Simulation summary

Q: What does PBE0-D3(BJ)/SMD//B3LYP-D4 give for aqueous Si-N scission with H$_3$PO$_4$ as the etching species (Si(CH$_3$)(NH$_2$)$_2$-NHSiH$_3$ cluster for SiCN) (3 additional explicit water molecules, 1 M etchant, associative mechanism) (remark: this method missed its lab check; the change with temperature is unreliable; probably overstates the barrier, as another protonated group would leave first; ωB97M-V's Si-N barriers are far below those from measured etch rates)?
A: The log10 k (Eyring, per bond, k in s⁻¹, 80 °C, 1 M etchant) is 5.4 and the log10 k (Eyring, per bond, k in s⁻¹, 160 °C, 1 M etchant) is 6.6.